First-principles data

Within harmonic transition-state theory on rev-vdW-DF2, the reaction MoF* + H* → Mo* + HF* on Mo/N-terminated β-Mo2N(001) (remark: this method missed its lab check on barriers; the saddle is only one stage's, and another may be higher; DFT didn't follow the whole path) is found to have a common logarithm of the rate constant of the forward reaction in s⁻¹ per site, at 200 °C and unit coverages of -12.6, a common logarithm of the rate constant of the forward reaction in s⁻¹ per site, at 300 °C and unit coverages of -8.0, a common logarithm of the rate constant of the forward reaction in s⁻¹ per site, at 400 °C and unit coverages of -4.8 and a log10 kb (s⁻¹ per site, unit coverages) at 300 °C of 11.0. Within harmonic transition-state theory on RPBE//rev-vdW-DF2, N–O bond scission of NO* to N* + O* over the Si termination of TaSi2(10-12) (remark: the surface itself rearranges) is found to have a log10 kf(200 °C) in s⁻¹ of 10.9, a log10 kf(300 °C) in s⁻¹ of 11.3, a log10 kf(400 °C) in s⁻¹ of 11.6 and a log10 kb (s⁻¹ per site, unit coverages) at 300 °C of -16.1. CH3CH(CH3)OH(a) → CH3CH(CH3)O(a) + H(a) on the Rh(111) facet was studied in harmonic transition-state theory on optB88-vdW//rev-vdW-DF2 (remark: the same calculation in rev-vdW-DF2 missed its lab check on barriers), where its log10 kf(200 °C) in s⁻¹ equals 6.2, its log10 kf(300 °C) in s⁻¹ equals 7.3, its log10 kf(400 °C) in s⁻¹ equals 8.1, its log10 kb (s⁻¹ per site, unit coverages) at 300 °C equals 4.6 and its log10 of the reaction probability per gas-surface collision at 300 °C equals -1.8. H loss from adsorbed AlH(CH3)2 to give Al(CH3)2* and H* on Al/Sc-terminated Al3Sc(111) with 16.4 atoms/nm² of predeposited Al (in-plane cell area 1.16 nm²) was studied in harmonic transition-state theory on RPBE//rev-vdW-DF2 (remark: the surface itself rearranges; the layer rearranges into a lower form than its reference; an adsorbed state may be short-lived; the barrier may be too high, as the path starts above the reactants' lowest state; counts from the reactant's rearranged layer), where its log10 kf(200 °C) in s⁻¹ equals 7.7, its log10 kf(300 °C) in s⁻¹ equals 8.7, its log10 kf(400 °C) in s⁻¹ equals 9.4 and its log10 kb (s⁻¹ per site, unit coverages) at 300 °C equals 10.6. Ta(NH2)(HF)F* → Ta(NH2)F* + HF* on TaN(10-11) (ε phase, N-term.) was studied in harmonic transition-state theory on rev-vdW-DF2 (remark: this method missed its lab check on barriers; freeing the products takes more than this barrier; a reactant or product has no intact minimum), where its log10 kf(200 °C) in s⁻¹ equals 12.0, its log10 kf(300 °C) in s⁻¹ equals 12.2 and its log10 kf(400 °C) in s⁻¹ equals 12.3. Within harmonic transition-state theory on r2SCAN+rVV10//rev-vdW-DF2, C6* chain scission to 2 CCC* over Si-terminated NiSi2(111) (chain-C6: a chain of bare carbon atoms) (remark: the same calculation in rev-vdW-DF2 missed its lab check on barriers; the surface itself rearranges; a much lower path may exist) is found to have a log10 kf(200 °C) in s⁻¹ of -8.1, a log10 kf(300 °C) in s⁻¹ of -4.0 and a log10 kf(400 °C) in s⁻¹ of -1.2. Within harmonic transition-state theory on rev-vdW-DF2, the reaction Al(Me-amd)Cl* → AlCl* + Me-amd* on Al-terminated θ-CuAl2(001) (Me-amd: N,N'-dimethylacetamidinate) (remark: this method missed its lab check on barriers; the saddle has no imaginary mode on a rigid slab) is found to have a log10 kf(200 °C) in s⁻¹ of 8.1, a log10 kf(300 °C) in s⁻¹ of 9.2, a log10 kf(400 °C) in s⁻¹ of 9.9 and a log10 kb (s⁻¹ per site, unit coverages) at 300 °C of 11.2. Within harmonic transition-state theory on optB88-vdW//rev-vdW-DF2, cleavage of SiH3N(CH3)2* into N(CH3)2* and SiH3* on PtSi(011) terminated by Si (axis convention b < a < c) (remark: the same calculation in rev-vdW-DF2 missed its lab check on barriers) is found to have a log10 kf(200 °C) in s⁻¹ of 7.5, a log10 kf(300 °C) in s⁻¹ of 8.4, a log10 kf(400 °C) in s⁻¹ of 9.0, a log10 kb (s⁻¹ per site, unit coverages) at 300 °C of 0.2 and a log10 of the reaction probability per gas-surface collision at 300 °C of 0.0.